Computed values

gas-phase dissociative ionization e⁻ + Al(tBu)2 → Al(tBu)⁺ + tBu + 2 e⁻ | B2GP-PLYP-D3(BJ)//ωB97X-D3(BJ) (remark: not checked against measurements) | thermochemical onset at 0 K: 8.25 eV
an intermediate of the gas-phase reaction Hf(CH3O)3Cp + Si(NH2)4 → Hf(CH3O)2(NH2)Cp + Si(NH2)3(OCH3), singlet, with both the old and the new bonds; second reactant: a molecular model of an amino group; surface modeled: silicon nitride | PW6B95-D3(BJ)//ωB97X-D3(BJ) (remark: not checked against measurements) | relative enthalpy at 298 K (vs. separated reactants): -65.2 kJ mol⁻¹
gaseous Ge(vinyl), name: vinylgermanium | ωB97M-V//ωB97X-D3(BJ) (remark: not checked against measurements) | first vertical ionization energy: 6.90 eV | AIE: 6.74 eV | vertical electron affinity: 0.83 eV | AEA: 0.98 eV | first VDE of the corresponding monoanion: 0.97 eV
solid Al2(OtBu)6, molecular crystal, space group P-1, 1 formula unit per primitive cell, hypothetical packing copied from the In analogue, an ordered model of a disordered crystal | rev-vdW-DF2 (remark: this method missed its lab check on differences between like compounds; melting and decomposition are ignored; this method overstates metal-organics' vapor pressures, on average over tenfold; this functional's sublimation energies depend on the pseudopotentials) | decimal logarithm of the saturated vapour pressure in Pa at 25 °C: -5.2 | decimal logarithm of the saturated vapour pressure in Pa at 100 °C: -0.4 | decimal logarithm of the saturated vapour pressure in Pa at 150 °C: 1.8 | decimal logarithm of the saturated vapour pressure in Pa at 200 °C: 3.5 | T<sub>sub</sub> at a vapor pressure of 1 Torr: 432 K
a free-standing (001) film of 6 cation layers cut from polar orthorhombic (Pca21) HfO2, polar axis c, 1×2 cell, with 2 × (OH⁻ added on the positive face and H⁺ added on the negative face), doped with 2 Lu for Hf and 1 O vacancy per 52 Å² cell, dopants in the outermost cation layer at the polarization's negative face | r²SCAN on r²SCAN+rVV10 geometries (remark: not checked against measurements) | solution energy (taking up bixbyite Lu2O3 and giving off monoclinic HfO2): -0.220 eV per Lu
unmodified ruthenium (0001), ordered monolayer of the alkyne C6H10 (R-C≡CH → RCC* + ½ H2, R = butyl), 4.54 molecules per nm², 2 per cell | BEEF-vdW on rev-vdW-DF2 geometries (remark: not checked against measurements) | ΔE<sub>rxn</sub> per molecule (vs uncoated surface + gas, negative if favourable): -2.08 eV | φ (uncoated substrate): 5.23 eV
BiPh3 adsorbed on hydroxylated α-Al2O3(0001), with 15.3 bridging OH per nm², coverage 0.73 per nm², intact | HSE06-D3//r²SCAN+rVV10 (remark: not checked against measurements) | adsorbate binding energy E<sub>b</sub> (more negative = stronger binding): -1.38 eV
the gas-phase dissociative electron attachment e⁻ + GeH2(CO) → GeH2⁻ + CO | ωB97M-V//ωB97X-D3(BJ) (remark: not checked against measurements) | thermochemical onset at 0 K: -0.40 eV
trigonal La<sub>2</sub>O<sub>3</sub> (P-3m1, No. 164), A-type structure, in tension along [10-10], other stresses relaxed | HSE06 on r²SCAN geometries (remark: on a coarse k-mesh that may miss the band edges) | E<sub>g</sub> at the highest stress reached with r2SCAN: 4.39 eV
adsorbed HCHO on the silicon-terminated (210) surface of HfSi (indexed with b < c < a) | r²SCAN+rVV10//rev-vdW-DF2 (remark: the same calculation in rev-vdW-DF2 missed its lab check on binding energies) | Gibbs adsorption energy within the harmonic approximation at 200 °C and 10 Pa: -0.79 eV | Gibbs adsorption energy within the harmonic approximation at 300 °C and 10 Pa: -0.53 eV | Gibbs adsorption energy within the harmonic approximation at 400 °C and 10 Pa: -0.28 eV
clean β-Ga<sub>2</sub>O<sub>3</sub>(010), ligand transfer O* + NbF5 → O-NbF4* + F*, which hands F to a top Ga atom (originally bonded to 3 O), 1.37 nm² cell | HSE06-D3(BJ)//r²SCAN+rVV10 (remark: not checked against measurements; a higher saddle may lie on the way; a ligand has nearly transferred in the adsorbed state; the saddle may be that of another motion; the surface is metastable, as it has a lower form) | intrinsic activation energy (relative to the adsorbed reactant): 0.17 eV
B2 RuAl, nickel-on-aluminum substitution (Ni<sub>Al</sub>) | RPBE (remark: not checked against measurements) | trace of the relaxation volume tensor: -2.2 Å3 | slope of the defect formation energy versus biaxial strain in the (001) plane (tensile positive): 28 meV/% | ∂E<sub>form</sub>/∂ε for [100] uniaxial loading with free lateral relaxation, tensile strain positive: 10 meV/%
bare Ir(111), surface Ir atom (bonded to 9 Ir, and to Cl of the adsorbate; level with the adsorbate-free surface's top heavy atom; one of 4 alike) beside reacted SiMeCl3 (split into CH3Cl2Si (on Ir) and Cl (on Ir)), coverage 0.98 per nm² | r²SCAN ΔSCF on r²SCAN+rVV10 geometries (remark: its lab check passed, but had no case like this; other products may be lower) | binding energy E<sub>b</sub> of the iridium 4f7/2 level with respect to the Fermi energy after calibration to one experimental line: 60.44 eV | binding energy offset of the iridium 4f7/2 photoemission peak from the substrate's own peak: -0.37 eV | initial-state Ir 4f7/2 chemical shift referenced to the substrate signal: -0.36 eV | final-state term of ΔE<sub>B</sub>(Ir 4f7/2) relative to the substrate peak: -0.01 eV
4H-SiC, nitrogen–phosphorus defect pair (N<sub>i</sub>–P<sub>C</sub>), 4H polytype, charge 0, on the C site with 4 Si at 1.88 to 1.90 Å, atom: Si with 3 C at 1.87 to 2.05 Å, 1 N at 2.06 Å and 1 P at 2.14 Å, 2.1 Å from the defect | r²SCAN | QTAIM atomic charge of Si in the ground state: 2.68 e | shift in the QTAIM atomic charge of Si from its value in the defect-free crystal: -0.06 e
CoH(PF<sub>3</sub>)<sub>4</sub> on the Co/Si-terminated (100) surface of CoSi | optB88-vdW//rev-vdW-DF2 (remark: the same calculation in rev-vdW-DF2 missed its lab check) | adsorption energy ΔE<sub>ads</sub> (exothermic negative): -0.95 eV | E<sub>f</sub> (vs. Co(s), HF(g), PH<sub>3</sub>(g), H<sub>2</sub>(g)): -9.15 eV
CH<sub>3</sub>CH<sub>2</sub>CH<sub>3</sub> on the Al/Rh-terminated (110) surface of RhAl | rev-vdW-DF2 | length of the C–C bond in the adsorbed state: 1.52 Å
gas-phase dissociative electron attachment e⁻ + SiEt3Cl → SiEt3 + Cl⁻ | r²SCAN-D4//ωB97X-D3(BJ) (remark: not checked against measurements) | thermochemical onset at 0 K: 1.40 eV
Si adsorbed on free-standing single-layer 2H-WSe<sub>2</sub> | HSE (remark: such values missed their lab check) | double donor level (+/2+) above E<sub>v</sub>: 0.13 eV | double donor level (+/2+) below E<sub>c</sub>: 1.95 eV | CTL (+2/+1) w.r.t. vacuum: -5.34 eV | donor level (0/+) above E<sub>v</sub>: 0.69 eV | donor ionization energy (0/+): 1.39 eV | CTL (+1/0) w.r.t. vacuum: -4.79 eV
amorphous mixed oxide of indium, gallium and zinc in the atomic proportions 3:2:1, In atom (bonded to 6 O; to 5 O without the defect; 2.81 Å from the defect) at an O vacancy (charge +2; the missing O was bonded to 3 In and 1 Ga; nearest metals Ga at 2.1 Å, In at 2.3 Å, In at 2.4 Å, In at 2.8 Å and Zn at 2.9 Å) | HSE06 on r²SCAN geometries (remark: such values missed their lab check, which had only other elements; a learned potential made the glass; includes a lasting rearrangement of the glass) | C_Q (e²qQ/h) of ¹¹⁵In: 171 MHz
gas-phase electron-impact dissociative ionization SiF<sub>2</sub>(NH<sub>2</sub>)<sub>2</sub> + e⁻ → F⁺ + SiF(NH<sub>2</sub>)<sub>2</sub> + 2e⁻ | ωB97M-V//ωB97X-D3(BJ) (remark: not checked against measurements) | thermochemical onset at 0 K: 24.54 eV
monoclinic Bi<sub>5</sub>Cu<sub>4</sub>S<sub>10</sub> (C2/m, No. 12), r2SCAN structure, axes b < c < a | LAK + Boltzmann transport with a constant relaxation time (remark: the same calculation in r2SCAN missed its lab check on Hall coefficients for a constant mean free path; a component's sign depends on the scattering that is assumed; so anisotropic that a polycrystal's value can lie far from the mean) | directional mean of the ordinary Hall coefficient for ω<sub>cτ</sub> ≪ 1 at 295 K (R<sub>H</sub> < 0 for electrons): 4.55 ×10⁻¹⁰ m³/C
interstitial O in amorphous In-Ga oxide (In:Ga = 2:1), at a site where it rests at charge 0 as a peroxide ion, with O bonded to Ga at 1.90 Å, In at 2.28 Å, and O bonded to Ga at 1.89 Å, In at 2.48 Å | HSE06 (relaxed in HSE06) (remark: a learned potential made the glass; not checked against measurements, and a related check on crystals missed; one site in one model; a lower form of another sort isn't counted; the glass itself moved as HSE06 relaxed it) | acceptor level (−/0) below E<sub>c</sub>: 0.32 eV | double acceptor level (2−/−) below E<sub>c</sub>: 1.14 eV | acceptor ionization energy (−/0): 2.01 eV | double acceptor level (2−/−) above E<sub>v</sub>: 1.20 eV
the gas-phase dissociation Ru(CO)2⁺ → Ru(CO)⁺ + CO | ωB97M-V//ωB97X-D3(BJ) (remark: not checked against measurements; unsure, as CCSD(T) disagrees) | reaction energy for dissociation at 0 K: 1.71 eV
second transition state in the aqueous cleavage of the Al-O bond of [Al(OH)3-OSi(OH)3]⁻ (a cluster model of a silicate of Al) by H2O2 (keeping its O-O bond), 3 further explicit waters, etchant at 1 mol/L, a path on which the metal first binds the new group; at this point: 2 H transfers | B3LYP-D4/C-PCM | Al–O(leaving group) distance: 1.950 Å | magnitude of the imaginary wavenumber: 332 1/cm